First-principles data

In₃BP₃As in Amm2, No. 38 by r2SCANh → calculated bandgap energy 0.82 eV
Ba₂AsI in R3̄m, No. 166 by DFT (PBEsol) → calculated bandgap energy 1.06 eV
Mg₃BeSeTe₃ in Pmm2, No. 25 by HSE06 hybrid DFT → calculated bandgap energy 2.90 eV
ZnPbAsSb in Cc, No. 9 by r2SCAN+rVV10 → calculated bandgap energy 0.00 eV